Calculations on the recoil ejection of H3O from the surface of amorphous HfO2 with 6.7 OH per nm², then modified (added HCl: 6.7 per nm²) (kick along the outward normal to the group H3O as a whole, which has no covalent bonds to the surface and whose O lies 0.41 Å below the highest atom, 1.19 nm² cell at 0 K) with HSE06 on r2SCAN geometries (remark: not checked against measurements; it's an ion on the surface but leaves neutral, so this includes moving an electron; a learned potential made the glass) yield a frozen-atom removal energy (to take neutral H3O far away with every atom frozen) of 7.11 eV.

With HISS, we obtain for interstitial Pt in α-Al2O3 (R-3c) (net spin 1 μB at charge -1 and 0 μB at charge -2, in a metastable form at charge -2) (remark: one charge is never the lowest (negative U); such values missed their lab check) a relaxation energy (charge -1, from the geometry of charge -2) of 1.59 eV, a Huang Rhys factor (charge -1, from the geometry of charge -2) of 50, an effective phonon energy (charge -1, along the -1/-2 configuration coordinate) of 26 meV, a relaxation energy (charge -2, from the geometry of charge -1) of 1.83 eV, a Huang Rhys factor (charge -2, from the geometry of charge -1) of 37 and an effective phonon energy (charge -2, along the -1/-2 configuration coordinate) of 44 meV.

Calculations on In–P bond cleavage in In(OH)2(H2O)-PH2 (a cluster model of InP) by OH⁻ in aqueous solution (6 further explicit waters, etchant at 1 mol/L, hydrolysis) with ωB97M-V/C-PCM//B3LYP-D4 (remark: this method missed its lab check; the metal has fewer neighbors than in many solids, so may react far more easily than its film; the metal may hold too few waters; ωB97M-V's barriers on metals are below measured ones) yield a Gibbs energy barrier at 25 °C (largest rise from the reactants or any minimum reached first) of 98.5 kJ/mol and a log10 of the Eyring rate per bond in s⁻¹ (25 °C, 1 mol/L of etchant) of -4.5.

Calculations on a nearest-neighbor S_O–O_i pair in α-quartz SiO2 (charge -1, spin 1/2, about C1 symmetry, nucleus: S with 1 Si at 2.09 Å and 1 O at 2.40 Å, part of the defect and with the most spin) with HSE (remark: this charge is never the stable one; the isotropic part lacks core polarization) yield an isotropic ³³S hyperfine coupling a of 8.08 MHz and an axial ³³S hyperfine coupling b (A∥ = a + 2b) of 76.5 MHz.

Calculations on an O atom (bonded to C and Ru, and to Mo of the surface; one of 3 alike) of intact adsorbed Ru(acac)3 on adsorbate-free Mo(110) (coverage 0.65 per nm²) with PBEsol ΔSCF on r2SCAN+rVV10 geometries (remark: not checked against measurements; partly dissociated, with a bond stretched by over 18%; at best metastable, as a reacted form is lower) yield a core-level O 1s binding-energy shift (relative to O bonded to 2 H in gaseous H2O, after adding the adsorbate-free surface's work function) of -3.38 eV.

With HSE, we obtain for Al_Ga near the a-Al2O3/a-InGaZnO4 interface (0.3 Å into the amorphous InGaZnO4 from interface 2, at a site bonded to 5 O) (remark: one site in one model; involves a charge at which the stack's own anions bond to each other; not converged with the cell's size; this method missed its lab check; includes rebonding) a mass-weighted displacement ΔQ between the charge states (+2/0) of 15.8 amu^½ Å.

With GGA-PBEsol, we obtain for the band of the symmetric Si-H stretch of SiH2 bonded to two O (one mode per cell) at the reacting site after the step O-SiH2(NEt2)* + H2O → O-SiH2(OH)* + HNEt2 (earlier: SiH2(NEt2)2 binds at O-H and loses NEt2 as HNEt2) on amorphous InGaZnO4 slab bearing 6.9 OH per square nanometer of surface (1.2 nm² cell) (remark: such values missed their lab check in r2SCAN+rVV10; one small patch, and a learned potential made the glass; the product may have lower forms) a harmonic wavenumber of 2074 cm-1.

Calculations on a gain peak (mostly the Si-H stretch of SiH3 bonded to Si) in the infrared difference spectrum (after less before, reacting groups only, field normal to the surface, 20 cm-1 line width) of the step Si2H6(g) → Si2H5* + H* (at two bonded surface atoms (bare Si and bare Ge)) on otherwise H-covered Si(110) (1.3 nm² cell) with r2SCAN+rVV10 (remark: not checked against measurements; the product may have lower forms) yield an infrared intensity gained (per cell, as that of one line of the same height) of 64 km/mol.

Calculations on the reaction SiH2I2* → SiHI2* + H* on Si-terminated IrSi(011) (axes b < a < c) precovered with 2.5 CH2CHCH2 per nm² (1.57 nm² cell) with harmonic transition-state theory on rev-vdW-DF2 (remark: this method missed its lab check on clean surfaces' barriers) yield a log10 of the reaction probability per collision from the gas (300 °C, if the layer doesn't block it) of -3.3.

Calculations on an In atom (bonded to 5 O at 2.00 to 2.18 Å) (the higher in coupling of 2 such) in amorphous In-Ga oxide (In:Ga = 2:1) (defect-free, quenched sample 8) with HSE06 on r2SCAN geometries (remark: such values missed their lab check, which had only other elements; a learned potential made the glass) yield a quadrupole coupling C_Q of ¹¹⁵In of 154 MHz.

With HSE06 on r2SCAN geometries, we obtain for a Zn atom (bonded to 4 O; 3.51 Å from the defect) at an O vacancy with one H 3.8 Å away (charge -1; as H on metal; the missing O was bonded to 2 Ga and 1 Zn; the metals nearest to the vacant site are Zn at 1.7 Å, Ga at 1.8 Å, Zn at 2.1 Å, Zn at 2.4 Å and Zn at 2.8 Å) in amorphous oxide of Ga and Zn in the atomic ratio 1:2 (remark: such values missed their lab check; a learned potential made the glass; metals trap two of the electrons, and in HSE06 such forms are almost never as stable as charge +1) a quadrupole coupling C_Q of ⁶⁷Zn of -24.4 MHz.

With harmonic transition-state theory on r2SCAN+rVV10//rev-vdW-DF2, we obtain for the reaction Ni(CH2CHCH2)(Cp)* → Ni(cyclo[CCHCHCHCH])(CH2CHCH2)* + H* on Al-terminated NiAl(100) (remark: the same calculation in rev-vdW-DF2 missed its lab check on barriers; an adsorbate's ring lies on the surface, and has nearly left its metal) a log10 of the backward rate constant in s⁻¹ (300 °C, per site at unit coverages) of -5.0.

Calculations on an O atom (bonded to 2 In and 2 Ga; 3.50 Å from the defect) at interstitial H (charge -1; as H on metal; nearest metals In at 1.8 Å, In at 1.9 Å, Zn at 3.0 Å, In at 3.2 Å and Ga at 3.2 Å) in amorphous mixed oxide of indium, gallium and zinc in the atomic proportions 3:2:1 with HSE06 on r2SCAN geometries (remark: such values missed their lab check; a learned potential made the glass; usually not the lowest form at this charge; includes a lasting rearrangement of the glass) yield a quadrupole coupling C_Q of ¹⁷O of 5.08 MHz.

With HSE, we obtain for a nearest-neighbor Ga_Hf–H_i pair in ZrHfO4 (#7) (polar orthorhombic phase, Hf and Zr in alternate (001) planes, charge -1, spin 1/2, about C1 symmetry) (remark: this charge is never the stable one) a net spin on all the Ga atoms of 0.32 electrons, a net spin on all the H atoms of 0.23 electrons, a net spin on all the Hf atoms of 0.02 electrons, a net spin on all the O atoms of 0.38 electrons and a net spin on all the Zr atoms of 0.04 electrons.

With RPBE//r2SCAN+rVV10, we obtain for the etch step (*Ge)GeF3 + H2O(g) → *GeH + GeF3(OH)(g) (H2O breaking the last Ge-Ge back bond; once the site has reacted with 2 F2) on Ge(100)-(2×1):F with one F per dimer atom (1.28 nm² cell) (remark: not checked against measurements; may include the relief of strain in an etched pit; other bonds change too) a reaction energy (from the separated reactants to the separated products) of -0.37 eV, a reaction energy (from the separated reactants to the adsorbed products, before desorption) of -0.10 eV and a desorption energy of the gaseous product of -0.26 eV.

Calculations on the Er_Si defect in Si2CN4 (#41) with HSE yield a distance from the Er atom to its nearest neighbour, N (charge +3) of 2.31 Å, a displacement of the Er atom from the lattice site (charge +3) of 2.03 Å, a distance from the Er atom to its nearest neighbour, N (charge -1) of 2.17 Å and a displacement of the Er atom from the lattice site (charge -1) of 0.58 Å.

Calculations on MeCp-precovered Ru(0001) (1.9 ligands/nm²) with adsorbed HCOO (1.59 nm² cell) with r2SCAN+rVV10//rev-vdW-DF2 (remark: the same calculation in rev-vdW-DF2 missed its lab check on clean surfaces; the clean surface's cell may differ in width) yield a change in adsorption energy from the clean surface (positive if weaker) of -0.26 eV.

With r2SCAN+rVV10, we obtain for the etch step *Ga + *NH2 + HF(g) + HF(g) → *Ga-F + HF(g) + NH3(g) (HF turning NH2 into NH3, with a second HF as the proton's relay) on GaN(10-10) with all top-layer Ga and N atoms singly terminated by NH2 and H, respectively (0.99 nm² cell) (remark: not checked against measurements; a higher saddle may lie on the way; the saddle covers only a later part of the step; the saddle covers only part of the step) an activation barrier (from the start of the path) of 0.90 eV, a transition-state energy (relative to the separated reactants) of -1.34 eV, a reverse barrier (from the adsorbed products) of 0.57 eV and an overall barrier (largest rise from any state to a later one, desorption included) of 1.31 eV.

With PBEsol ΔSCF on HSE06 geometries, we obtain for a Hf atom (bonded to 6 O at 2.01 to 2.81 Å; 2.0 Å from the defect's centre; 4.8 Å into the amorphous HfO2 from the other interface) at an O vacancy (charge 0; 5.5 Å into the amorphous HfO2 from the interface) in a stack of amorphous SiO2 capped with amorphous HfO2 (remark: atoms' shifts narrowly missed their lab check; one small model of the interface; the frozen core made Hf's shifts 21% too large in test molecules) a core-level Hf 4f binding-energy shift (relative to the mean line inside the amorphous HfO2 without the defect) of -0.96 eV, an initial-state part of the Hf 4f shift (relative to the mean line inside the amorphous HfO2 without the defect) of -0.49 eV and a final-state (screening) part of the Hf 4f shift (relative to the mean line inside the amorphous HfO2 without the defect) of -0.47 eV.

Calculations on the reaction Rh(PF3)2* → Rh(PF3)* + PF3* on Rh(100) with r2SCAN+rVV10//rev-vdW-DF2 (remark: this method puts whole depositions too far uphill; a ligand is bound by another atom than usual) yield a reaction energy (each species adsorbed separately) of -0.04 eV.

With HSE06 on r2SCAN geometries, we obtain for a Zn atom (bonded to 4 O; to 5 O without the defect; 3.97 Å from the defect) at interstitial H (charge -1; as H on metal; nearest metals Ga at 1.6 Å, Zn at 1.7 Å, Zn at 2.7 Å, Ga at 2.7 Å and Ga at 3.2 Å) in amorphous oxide of Ga and Zn in the atomic ratio 1:1 (remark: such values missed their lab check; a learned potential made the glass; usually not the lowest form at this charge; includes a lasting rearrangement of the glass) a quadrupole coupling C_Q of ⁶⁷Zn of 15.0 MHz.

With HSE06 on r2SCAN geometries, we obtain for a Ga atom (bonded to 4 O; 2.96 Å from the defect) at an O vacancy holding one H (charge -1; as H on metal; the missing O was bonded to 2 Ga and 1 Zn; nearest metals Zn at 1.8 Å, Ga at 1.8 Å, Ga at 2.4 Å, Ga at 3.0 Å and Ga at 3.2 Å) in amorphous oxide of Ga and Zn in the atomic ratio 2:1 (remark: such values missed their lab check; a learned potential made the glass; it may ionize in a larger cell; metals trap two of the electrons; the sign means little, as η is near 1) a quadrupole coupling C_Q of ⁷¹Ga of -19.4 MHz.

With DD-PBE0 on HSE06 geometries, we obtain for the Mn_Ga defect in beta-Ga2O3 (#12) (charge -1, spin 5/2, on the Ga site with 6 O at a mean 2.00 Å, about Cs symmetry, nucleus: O with 2 Ga at 1.80 to 1.89 Å and 1 Mn at 2.09 Å, 2.09 Å from the atom with the most spin, mean of 2 alike) an isotropic ¹⁷O hyperfine coupling a of -8.40 MHz, an axial ¹⁷O hyperfine coupling b (A∥ = a + 2b) of -1.11 MHz, a quadrupole coupling eQVzz/h of ¹⁷O of -4.81 MHz and a net spin on the atom (in its Voronoi cell) of 0.060 electrons.

Calculations on a Ga atom (bonded to 4 O; to 5 O without the defect; 1.99 Å from the defect) at an O vacancy (charge +2; the missing O was bonded to 2 In and 1 Ga; nearest metals Ga at 2.0 Å, In at 2.4 Å, In at 2.4 Å, Zn at 3.1 Å and Ga at 3.3 Å) in amorphous mixed oxide of indium, gallium and zinc in the atomic proportions 2:1:2 with r²SCAN (remark: such values missed their lab check; a learned potential made the glass) yield a quadrupole coupling C_Q of ⁷¹Ga of 6.6 MHz and a field-gradient asymmetry η of 0.78.

Calculations on a Cl atom (bonded to 2 La of the surface; accepting an H bond from O) of reacted HCl (split into Cl (on La) and H (on O)) on pristine hexagonal La2O3(0001) (coverage 0.83 per nm²) with r2SCAN ΔSCF on r2SCAN+rVV10 geometries (remark: its lab check passed, but had no case like this; other products may be lower; a little less sure, as it converged slowly) yield a core-level Cl 2p3/2 binding energy (from the vacuum level of the adsorbate-free surface, calibrated to one measured line) of 202.50 eV.

Calculations on the Re_Al defect in AlN (net spin 4 μB at charge 0 and 5 μB at charge -1, in a metastable form at charge 0) with DD-r2SCAN yield a mass-weighted displacement ΔQ between the charge states (0/-1) of 3.50 amu^½ Å and a largest displacement of an atom between the charge states (0/-1) of 0.26 Å.

Calculations on an O atom (neighbours Ga at 1.80 Å (which has 4 O), Zn at 1.91 Å (4 O), Zn at 1.92 Å (5 O); 3.78 Å from the defect) at an O vacancy (charge 0; the missing O was bonded to 2 Ga and 1 Zn; nearest metals Ga at 1.0 Å, Ga at 2.0 Å, Zn at 2.4 Å, Zn at 3.1 Å and Zn at 3.6 Å) in amorphous mixed oxide of indium, gallium and zinc in the atomic proportions 1:3:6 (1 eV broadening, energy scale calibrated to ZnO's measured peak) with LAK with a full core hole on r2SCAN geometries (remark: such values missed their lab check; a learned potential made the glass) yield an onset of the O K-edge absorption (where the cross-section reaches 0.25 Mb) of 532.40 eV, a centroid of the O K-edge absorption (over 528 to 548 eV) of 538.37 eV, a peak energy of the O K-edge absorption (1st of 2 peaks) of 535.9 eV and a peak energy of the O K-edge absorption (2nd of 2 peaks) of 545.5 eV.

With optB86b-vdW on r2SCAN geometries, we obtain for the Os_Ta defect in Ta2N (#162) (rich limits set by the pure elements or spontaneous vacancies, ignoring other compounds) (remark: not checked against measurements) a solution energy (Ta-rich, Os from bulk Os) of 2.78 eV and a solution energy (N-rich, Os from bulk Os) of 1.23 eV.

With r2SCAN+rVV10, we obtain for β-Si3N4(0001) with 6.0 OH and 6.0 NH per nm², after replacing 0.7 OH per nm² by Br (1.50 nm² cell) (remark: the starting surface has a lower form) a number of broken back bonds in the cell of 0.

Calculations on the reaction Co(acac)3* → Co(acac)2* + acac* on Si-terminated CoSi2(111) precovered with 6.1 H per nm² (1.49 nm² cell, acac: acetylacetonate) with rev-vdW-DF2 (remark: this method missed its lab check on clean surfaces' barriers; DFT didn't follow the whole path) yield an activation barrier from the adsorbed reactant of 0.90 eV and an energy of the transition state relative to the gas-phase reactant of 0.19 eV.

Calculations on WSe2 (P63/mmc) (2H polytype, in shear on (0001) along [1-100], other stresses relaxed) with r2SCAN+rVV10 yield a gap between the layers (at 5.2% shear strain) of 3.312 Å, a gap between the layers (at 6.1% shear strain) of 3.338 Å, a gap between the layers (at 7% shear strain) of 3.365 Å and a gap between the layers (at 10.5% shear strain) of 3.396 Å.

With r2SCAN+rVV10, we obtain for Hf0.75Zr0.25O2 in the tetragonal P42/nmc structure with Sr replacing 3.12% of the cations, charge-balanced by vacancies on 1.56% of the O sites (stress-free, one quasi-random Hf23Zr8SrO63 cell) (remark: this method missed its lab check; the tetragonal cell is distorted, and is tetragonal only on average) an energy relative to the polar Pca21 phase of 32.5 meV per formula unit.